Computed values

HSE06 on r²SCAN geometries run on a-In–Ga–Zn–O with cation ratio In:Ga:Zn = 1:1:2, Zn atom (bonded to 4 O; 3.31 Å from the defect) at an O vacancy (charge 0; the missing O was bonded to 1 Ga and 3 Zn; nearest metals Ga at 1.4 Å, Zn at 1.7 Å, Zn at 1.7 Å, Zn at 2.3 Å and Zn at 3.3 Å) (remark: such values missed their lab check; a learned potential made the glass) finished: C_Q(⁶⁷Zn) = -23.3 MHz